Computed values

| Compound | System | Theory | Remark | ⁶⁷Zn quadrupolar coupling constant C_Q [MHz] |
|---|---|---|---|---|
| a-InGaZnO₄ at a low density of 4.75 g/cm³ | Zn atom (bonded to 4 O at 1.89 to 2.48 Å), quenched structure 6, no defects | LAK on r²SCAN geometries | such values missed their lab check; a learned potential made the glass | 42.6 |